First-principles data

## 5-layer stack of WS₂ in AbA BcB AbA BcB CaC stacking, sites labeled bottom to top, uppercase for anions and lowercase for cations
rev-vdW-DF2 results
remark: not checked against measurements; this method probably binds layers somewhat too strongly
interlayer binding energy per unit area per interface: 22.54 meV Å⁻²

## 8-monolayer-thick MoS₂ film with AbA BcB CaC AbA BcB CaC AbA BcB stacking order, sites labeled bottom to top, uppercase for anions and lowercase for cations
rev-vdW-DF2 results
remark: not checked against measurements; this method probably binds layers somewhat too strongly
interlayer binding energy per unit area per interface: 22.67 meV Å⁻²

## 6-layer stack of H-MoTe2 in AbA BcB AbA BcB AbA BcB stacking, sites labeled bottom to top, uppercase for anions and lowercase for cations
rev-vdW-DF2 results
remark: not checked against measurements; sensitive to the choice of valence shells
interlayer binding energy per unit area per interface: 22.84 meV Å⁻²